Calculated properties

Task: estimate the the study of a defect (r2SCAN, against HSE06's band edges) result for a hydrogen interstitial (H_i) in Ga1 Li1 O13 Sn2 Ta2 Zr1 (space group C222_1).
Answer: defect formation energy at mid-gap under the most favorable growth conditions -0.15 eV

Task: estimate the the study of a defect (r2SCAN, against HSE06's band edges) result for a hydrogen interstitial (H_i) in iodargyrite (AgI).
Answer: defect formation energy at mid-gap under the most favorable growth conditions 1.99 eV